crystal  symmetry  system  functional  remark  result
ZrV2N3  P4/mmm, No. 123  on the lattice of ZrTi2N3  DFT (LDA)  -  average DOS within approximately ±0.4 eV of the Fermi level 0.894 states/eV per atom; spin polarization near the Fermi level 8.94 %; largest local magnetic moment (spin contribution) 0.447 μ_B
RbPbSbBr5Cl  P1  -  DFT-PBEsol  doubtful  harmonic average of the effective mass of holes over crystal directions 3.283 m_0
MgCdSe2  P-4m2, No. 115  -0.75% biaxial strain in the (100) plane  DFT-PBEsol  -  strain-induced change in total energy 0.695 meV per atom; ⟨σ∥⟩ (tension positive) -0.546 GPa
SrMgPdGe2  I-4m2, No. 119  -  DFT (LDA)  -  average DOS within approximately ±0.2 eV of the Fermi level 0.345 states/eV per atom
MgHgZn2S4  R3m, No. 160  +2.4% biaxial strain in the (0001) plane, other dimensions held  DD-RSH-CAM  -  calculated band gap 2.37 eV
Cd4ZnTe5  I-4m2  -  LC-ωPBE  -  incompressibility 51 GPa
Cu3Ir  I4/mmm, No. 139  -  r2SCAN+rVV10  -  V/N 12.1 A^3/atom
LuZrN2  R-3m, No. 166  -  r2SCAN+D3(BJ)+SOC  -  E_form -2.11 eV per atom
Cd2Sn2ZnSe5  R3m  -  DFT-r2SCAN  without LO-TO splitting  top zone-centre optical mode 204 cm^-1
SrPbLaTaO6  Cm, No. 8  on the lattice of BaSrLaTaO6  DD-PBE0  -  calculated band gap 4.68 eV
ScTaO4  I-4m2  -  DFT-PBEsol  -  E_form -3.24 eV per atom
YScAl2N4  C2/m, No. 12  +2.4% biaxial strain in the (010) plane, other dimensions held  HSE12s  -  calculated smallest direct gap 2.755 eV